Calculated properties

According to r2SCAN ΔSCF on r2SCAN+rVV10 geometries, a surface Al atom (bonded to 3 N and F; 1.8 Å below the adsorbate-free surface's top heavy atom) beside reacted SiH2Cl2 (split into ClH2Si (on Al and F) and Cl (on Al)) on AlN(0001), with three F for every four top Al atoms (coverage 1.00 per nm²) (remark: its lab check passed, but had no case like this; the slab has an unscreened polarization field; the slab's own field lowers the top's lines by roughly 0.55 eV against the substrate's; its calibration, in a metal, may not carry over; other products may be lower) has an Al 2p3/2 core ionization energy (relative to the vacuum level of the surface with no adsorbate, calibrated using one experimental peak) of 80.90 eV. At the PBEsol ΔSCF on r2SCAN+rVV10 geometries level, a surface Al atom (bonded to 5 O; 1.7 Å below the adsorbate-free surface's top heavy atom) beside the adsorbed product of the step WF5* → WF4* + F* (earlier: WF6 dissociates at its bond to F) on clean α-Al2O3(0001) (coverage = 0.73/nm2) (remark: its lab check passed, but had no case like this; its calibration, in a metal, may not carry over; the product may have lower forms) shows an Al 2p3/2 core ionization energy (relative to the vacuum level of the surface with no adsorbate, calibrated using one experimental peak) of 79.31 eV.